First-principles data

Calculations on RhAl3 (P6_3/mmc) with r²SCAN+rVV10 (remark: doubtful: it includes the strain energy of another functional's geometry) yield a formation energy from the elements of -0.69 eV atom⁻¹.
Calculations on a 2D form of MnGeS4 (C2/m) (1L) with r²SCAN+rVV10 yield a formation energy from the elements of -0.57 eV atom⁻¹.
Calculations on IrCo5 (Cm) with vdW-DF-cx (remark: doubtful: it includes the strain energy of another functional's geometry) yield a formation energy from the elements of 0.02 eV atom⁻¹.
Calculations on SrP2 (P21/c) with DFT (LDA) (remark: doubtful: it includes the strain energy of another functional's geometry) yield a formation energy from the elements of -0.85 eV atom⁻¹.
Calculations on La2Al2Ge (Cmcm) with PET-OMat-S (machine-learned potential) yield a formation energy from the elements of -0.65 eV atom⁻¹.
With PET-OMAD-S (machine-learned potential), we obtain for PtSnNb2S8 (Pm) (remark: doubtful: it includes the strain energy of another functional's geometry) a formation energy from the elements of -0.73 eV atom⁻¹.
With HSE06+D3(BJ), we obtain for Sn2Se3 (R-3m) (remark: doubtful: it includes the strain energy of another functional's geometry) a formation energy from the elements of -0.42 eV atom⁻¹.
With DFT-r2SCAN, we obtain for Zr2FeSi2 (P4/mbm) a formation energy from the elements of -0.66 eV atom⁻¹.